DFT results

## rutile VO2 (P42/mnm), C substituting for O, 1 in 16
HSE06 results
net μ_spin per cell: 6 Bohr magnetons
largest local spin magnetic moment μ_spin: 1.408 Bohr magnetons

## Ag2GeS3(100) slab (Imm2), 7.6 Å thick layer
r²SCAN results
surface formation energy: 0.24 J m⁻²

## scandium carbide Sc5C (R-3m), P atom occupying a C lattice site (P_C), substituted fraction x = 1/4
r²SCAN results
electronic DOS in a window of about ±0.4 eV centered on the Fermi energy: 1.265 states/eV per atom

## YCoIr4 (Cmmm)
MACE-MPA-0 (machine-learned potential) results
remark: doubtful: the cell and its end members may not have kept one structure
mixing energy relative to YCo5 and YIr5 in the P6/mmm structure: -39.32 meV/atom

## copper zirconium sulfide Cu2ZrS3 (C2/m)
r²SCAN results
electron effective mass: 0.82 m0

## Y-Ag-Al compound Y3Ag2Al (P-3m1), (10-10)-oriented surface, 17.5 Å thick layer
PBEsol results
electronic DOS in a window of about ±0.2 eV centered on the Fermi energy: 0.801 states/eV per atom

## nickel vanadium oxide NiV2O6 (Amm2)
r²SCAN results
largest local spin magnetic moment μ_spin: 1.644 Bohr magnetons

## Ir3CoSb4P4 (P1)
LDA results
remark: doubtful: it includes the strain energy of another functional's geometry
mixing energy relative to IrSbP and CoSbP in the P21/c structure: 16.47 meV/atom

## indium tin telluride In4SnTe5 (I4/mmm), (100)-oriented surface, 8.8 Å thick layer
r2SCAN+SOC results
work function: 4.49 eV

## Al3N2P (Cm), neutral vacant N site (Vac_N) (site 4 of 4), supercell size: 36 atoms
revPBE0 results
computed energy gap between occupied and unoccupied states: 1.022 eV
net μ_spin per cell: 1 Bohr magnetons
largest local spin magnetic moment μ_spin: 0.063 Bohr magnetons

## scandium platinum aluminum silicide Sc2Pt4AlSi (Amm2), (010)-oriented surface, 8.8 Å thick layer
mBEEF results
work function: 4.27 eV

## Au-Ag-In compound AuAgIn4 (P4/mmm)
r²SCAN results
electronic DOS in a window of about ±0.2 eV centered on the Fermi energy: 0.341 states/eV per atom